{"compound": "cubic RhPdBe2 intermetallic", "space_group": "No. 225", "system": "(210) facet", "method": "PBEsol", "work function [eV]": 4.6}
{"compound": "covellite CuS", "space_group": "No. 194", "system": "(11-20) facet", "method": "r2SCAN", "work function [eV]": 5.5}
{"compound": "trigonal Y4Tc6RuRh intermetallic", "space_group": "No. 164", "system": "(10-10) facet", "method": "r2SCAN", "work function [eV]": 3.0}
{"compound": "tetragonal palladium indium antimonide (Pd2InSb)", "space_group": "No. 123", "system": "(101) facet", "method": "PBEsol", "work function [eV]": 4.5}